Simulation summary

Within r²SCAN+rVV10, trimethyl(pyrrolidino)silane adsorbed on amorphous Si2N2O with 1.7 NH2, 3.4 OH and 3.4 NH per nm² (adsorbed without dissociation, 0.85/nm²) (remark: one small patch, and a learned potential made the glass; the surface is metastable, as it has a lower form) is found to have a surface deformation energy of 0.04 eV, a distortion energy of the adsorbate, E_dist,ads of 0.04 eV, an E_int between the deformed adsorbate and surface of -0.97 eV and a non-local dispersion part of the adsorption energy of -0.51 eV.
adsorbed WCl6 on unpassivated Si(100) with a p(2×2) buckled-dimer reconstruction (coverage 0.85 per nm², reacted: split into WCl3 (on Si) and 3 × Cl (on Si), 3 W-Cl bonds opened) was studied in ωB97M-V//r²SCAN+rVV10 (remark: the same calculation in r2SCAN+rVV10 missed its lab check; other products may be lower), where its E_ads for reactive adsorption from the gas phase (negative if exothermic) equals -6.85 eV.